ZnIn₂Ga₂O₇ [#186]
functional: r²SCAN
shear modulus: 71 GPa
elastic modulus: 188 GPa

BaRh₂Sb₂ [#139]
functional: r²SCAN
shear modulus: 25 GPa
elastic modulus: 67 GPa

Ba3SrBi3 [R3c]
functional: r2SCAN+rVV10
shear modulus: 14 GPa
elastic modulus: 36 GPa

HfMoTc2 [Fm-3m]
functional: r²SCAN
shear modulus: 116 GPa
elastic modulus: 300 GPa

Mo2GaC MAX phase [P63/mmc]
functional: PBEsol
shear modulus: 106 GPa
elastic modulus: 272 GPa

FeCo₂Be [#123]
functional: r²SCAN
shear modulus: 113 GPa
elastic modulus: 282 GPa

AcRhC₂ [#76]
functional: r²SCAN
shear modulus: 58 GPa
elastic modulus: 154 GPa

Pt₂SnBi [#187]
functional: r²SCAN
shear modulus: 37 GPa
elastic modulus: 102 GPa